DFT results

Calculations on a C atom (bonded to H and 2 C, and to Ru of the surface; one of 2 alike) of intact adsorbed Mo(C6H6)2 on bare Ru(0001) (coverage 0.99 per nm²) with r2SCAN+rVV10 (remark: partly dissociated, with a bond stretched by over 18%; at best metastable, as a reacted form is lower) yield a bond length C-H of 1.10 Å, a shortest bond length C-C of 1.45 Å, a longest bond length C-C of 1.46 Å, a bond length C-Ru (to the surface) of 2.18 Å and a height above the adsorbate-free surface's top heavy atom of 2.2 Å.